Calculated properties

Fe4Ir2InSi (P-4m2) was studied in r²SCAN, where its Vzz(Ir) equals 2.95 ×10²¹ V/m², its asymmetry parameter η of the Ir EFG tensor equals 0.69, its abs(CQ) for Ir equals 58.1 MHz and its highest pure quadrupole resonance frequency of iridium equals 31.3 MHz. Within r²SCAN, Y2RhIr3Ge4 (P-4m2, no. 115) is found to have a Vzz(Rh) of 2.16 ×10²¹ V/m². A neutral manganese vacancy defect in ZnMn2S4 (Fd-3m, no. 227) (Mn-rich conditions) was studied in r²SCAN, where its unrelaxed E_form equals 4.19 eV. Zr3IrN (Cmcm, no. 63) was studied in r²SCAN, where its Vzz(Ir) equals 35.7 ×10²¹ V/m², its asymmetry parameter η of the Ir EFG tensor equals 0.62, its abs(CQ) for Ir equals 703 MHz and its highest pure quadrupole resonance frequency of iridium equals 373 MHz. Within r²SCAN, the 197Au nuclear gamma resonance (NGR) spectrum of LaAuSi2 (Cmcm, no. 63) is found to have a QS(Au) of -1.11 mm/s, a Vzz(Au) of -10.1 ×10²¹ V/m² and an asymmetry parameter η of the Au EFG tensor of 0.45. Within r²SCAN, Sr2AuIn6 (P-3m1, no. 164) is found to have an abs(CQ) for Au of 47.8 MHz and a highest pure quadrupole resonance frequency of gold of 23.9 MHz. Interstitial H in LiTlNd2Mo4O16 (C2/c) was studied in HSE06 (remark: 4f levels left out), where its (0/-1) CTL above the VBM equals 3.41 eV and its (0/-1) CTL below the CBM equals 0.40 eV. Sc3AuGa2 (P4/mmm) was studied in r²SCAN, where its Vzz(Au) equals -1.14 ×10²¹ V/m², its asymmetry parameter η of the Au EFG tensor equals 0.00, its abs(CQ) for Au equals 15.0 MHz and its highest pure quadrupole resonance frequency of gold equals 7.52 MHz. Cs2PbMnBr6 (P-3m1) was studied in r²SCAN+SOC, where its μ_orb of Mn (spins ∥ c) equals 0.014 μ_B and its Mn orbital moment for magnetization along [110] equals 0.014 μ_B. Within r²SCAN with HSE06 band edges, a fluorine vacancy defect in rhombohedral LaOF (in the growth limit that most favours this defect) is found to have a defect formation energy with EF halfway between the VBM and CBM of -1.01 eV. EuMgNiH4 (P213) was studied in r²SCAN+U, where its paramagnetic Curie temperature θp equals -0.91 K. Within HSE06+SOC, conduction electrons in MgZn4Te5 (P3m1, no. 156) is found to have a maximum S²σ/τ at room temperature for abs(S) ≥ 100 μV/K of 1.5 ×10¹⁰ W/(m K² s) and a maximum S²σ/τ at 600 K for abs(S) ≥ 100 μV/K of 9.3 ×10¹⁰ W/(m K² s). Within r²SCAN+SOC, Cr2Mn (Cmcm) is found to have a m_orb(Mn) for M ∥ b of 0.007 μ_B and a μ_orb of Mn (spins ∥ c) of 0.006 μ_B. BaPt3Si (P4mm, no. 99) was studied in r²SCAN, where its real permittivity ε′ at 633 nm equals -0.51. UB12 (Fm-3m) was studied in r²SCAN, where its a* value equals -1. The 197Au Mössbauer spectrum of AuTeBr (P21/c) was studied in r²SCAN+rVV10, where its QS(Au) equals 1.96 mm/s, its Vzz(Au) equals 18.2 ×10²¹ V/m² and its asymmetry parameter η of the Au EFG tensor equals 0.29. The 193Ir nuclear gamma resonance (NGR) spectrum of IrZnGa2 (Cmcm, no. 63) was studied in r²SCAN, where its QS(Ir) equals 3.35 mm/s, its Vzz(Ir) equals 20.7 ×10²¹ V/m² and its asymmetry parameter η of the Ir EFG tensor equals 0.57. Ag3(CO3)2 (P-1, no. 2) was studied in r²SCAN+rVV10, where its hole mass 17° off the ab-plane normal equals 0.30 m0 and its effective hole mass 17° away from the [110] direction equals 1.6 m0. Y6Ir2O (P21/c, no. 14) was studied in r²SCAN, where its Vzz(Ir) equals 24.0 ×10²¹ V/m², its asymmetry parameter η of the Ir EFG tensor equals 0.27, its abs(CQ) for Ir equals 474 MHz and its highest pure quadrupole resonance frequency of iridium equals 240 MHz. A sulfur vacancy defect in Cu2HgSiTe3S (Cm, no. 8) was studied in DD-RSH-CAM (remark: further charges may be stable), where its (0/-2) CTL above the VBM equals 0.81 eV and its (0/-2) CTL below the CBM equals 0.16 eV. Within r²SCAN, AlAs (P42/mnm) is found to have a hole polaron effective mass of 0.53 m0. HgZn2Te3 (Cc, no. 9) was studied in r²SCAN+rVV10, where its Hg root mean square displacement (1D RMSD) at 0 K equals 0.045 Å, its Zn root mean square displacement (1D RMSD) at 0 K equals 0.051 Å and its Te root mean square displacement (1D RMSD) at 0 K equals 0.040 Å. Tungsten substituting for vanadium in SrV2O6 (C2/m, no. 12) (in the growth limit that most favours this defect) was studied in r²SCAN with HSE06 band edges (remark: further charges may be stable; The perfect crystal gains by a distortion that a defect or a carrier set off in another calculation, so it is probably unstable at 0 K, and these numbers are for the undistorted form), where its defect formation energy with EF halfway between the VBM and CBM equals -0.78 eV. Free holes in SnGeTe2 (R3m, no. 160) was studied in HSE06+SOC, where its maximum S²σ/τ at room temperature for abs(S) ≥ 100 μV/K equals 3.7 ×10¹⁰ W/(m K² s).